r2SCAN molecular dynamics predicts that the recoil ejection of Cu from the surface of clean Cu(100) + 1.0 Cl/nm² (one trajectory following a 5.337 eV push of Cu directly away from the surface along its normal, 8 Cu-Cu and 1 Cu-Cl bonds holding it, 1.67 Å beneath the uppermost atom, 1.01 nm² cell at 0 K) has an E⊥(Cu) at t = 143.52 fs of 0.49 eV and an E⊥(Cu) at t = 188.17 fs of 0.27 eV.